With r2SCAN+rVV10, we obtain for Cd$_5$OS$_4$ [Cmc2$_1$, no. 36] a mass density of 5.15 g cm⁻³, an E$_{hull}$ (compound itself excluded from the hull) of 38 meV/atom and a cohesive energy of 3.02 eV/atom.

Calculations on Cu$_2$CdSnTe$_2$Se$_2$ [C2, no. 5] with HSE yield a magnetic moment of 0.00 μB per atom.